{"formula": "TaZrMg", "sg": "#67", "xc": "r2SCAN", "remark": "without LO-TO splitting", "highest optical phonon frequency at Γ [1/cm]": 249}
{"formula": "brownmillerite-type Al2Ca2O5", "xc": "PBEsol", "remark": "without LO-TO splitting", "highest optical phonon frequency at Γ [1/cm]": 805}